IrCo2 (space group C2/c), -0.75% biaxial strain in the (001) plane by DFT-PBE (remark: doubtful) → density of states N(E) averaged over approximately E$_{F}$ ± 0.2 eV 1.357 states/eV per atom
Sn2S3Se (space group P3m1), at 2 GPa by PBE+D3(BJ) (remark: doubtful) → static k value 17.7
α-cristobalite silica by non-SCC DFTB (tight binding) → total-energy difference E − E_P3121 1.77 meV per atom
trigonal WMoSe$_{4}$ (space group No. 164), -1.5% axial strain along [11$\bar{2}$0] at fixed cross-section by GFN1-xTB (tight binding) → E(ε) − E(0) 2.153 meV per atom, uniaxial stress (tension positive) -2.442 GPa